Computed values

[CCSD(T)//PBE0-D3(BJ)] gas-phase reaction Al(N(CH3)2)2(EtCp) → Al(cyclo[C(CH2CH2)CHCHCHCH])(N(CH3)2) + HN(CH3)2 (remark: the same calculation in ωB97M-V missed its lab check on main-group barriers; a bond opens before this saddle, over an unknown barrier): ΔH‡_298 (single step) = 161.1 kJ mol⁻¹